formula & space group & system & theory & result & observed \\
\hline
AgInS₂ & Pna2₁, orthorhombic & - & r²SCAN & lowest antisite pair formation energy 1.18 eV & - \\
Ba3Bi2Te2S4 & R-3m & - & r²SCAN+rVV10 & atomic volume 32.3 Å^3/atom & - \\
(101̄0) TaN surface & P6₃/mmc, hexagonal & - & r²SCAN & workfunction 3.30 eV & TaN (phase not stated): work function = 4.3 eV (film, approximate, gate metal) \\
Cu4ZnGe2S7 & Cc & - & r²SCAN & net magnetization 0.00 Bohr magnetons per atom & - \\
α-HgS & - & P_S center & the study of a defect (r²SCAN+rVV10, along one configuration coordinate) & defect electron-phonon coupling strength (Huang-Rhys S) 35.3; room-temperature linewidth of the acceptor emission band 0.39 eV & - \\
Sc4NiIr3 & I4/mmm & (100) surface & r²SCAN & workfunction 4.02 eV & - \\
AgAu5Al & P4/mmm & (001) surface & r²SCAN & surface formation energy 1.04 J/m² & - \\
La₃AuCl₃ & I4₁32, cubic & - & r²SCAN+rVV10 & E_f -1.85 eV per atom & - \\
Mg₅ZnO₆ & C2/m, monoclinic & - & r²SCAN & mass per unit volume 4.18 g/cm3; energy above the convex hull of competing phases 15 meV/atom; crystal binding energy relative to isolated atoms 4.99 eV per atom & - \\
2H-CuCoO₂ & - & - & GGA-PBEsol & E_f -0.93 eV per atom & - \\
ScTaO₄ & C2/m, monoclinic & - & HSE & calculated minimum vertical gap between the valence and conduction bands 5.70 eV & - \\
Na₂ReBr₆ & R3̄, rhombohedral & - & HSE & calculated minimum vertical gap between the valence and conduction bands 2.86 eV & - \\
Y₂Ni₃Zn & R3̄m, rhombohedral & - & r²SCAN & E_f -0.35 eV per atom & - \\
GaAl7Ta16O48 & Fmmm & - & r²SCAN & bulk modulus B0 254 GPa & - \\
Pr₃CuSi₂ & Pnma, orthorhombic & - & r²SCAN & shear modulus G 40 GPa; modulus of elasticity 101 GPa & - \\
Ba3Sc4O9 & R-3m & - & r²SCAN & bulk modulus B0 131 GPa & - \\